Calculated properties

crystal, symmetry, functional, ρ(300 K) [uOhm cm]
Ni5AuSn2, Amm2, DFT (r2SCAN), 13